DFT results

vacant O site with 2 N occupying 2 adjacent O sites, near the amorphous HfO2/amorphous In2O3 interface, z = 2.0 Å into amorphous HfO2, with z = 0 at interface 1 / TASK (remark: one site in one model; shallow levels aren't counted; a nearby site is lower; a lower state of another sort isn't counted; includes a wider rearrangement of the stack) / stable charge state at the VBM of amorphous In2O3: 4 e / thermodynamically stable charge state for EF at the a-In2O3 CBM: 0.00 e